Calculated properties

1. GaIrPdSc in F-43m: DFT (r2SCAN) formation energy -0.8 eV/atom
2. Fe3NiRh4 in Pmmm: DFT (r2SCAN) formation energy -0.2 eV/atom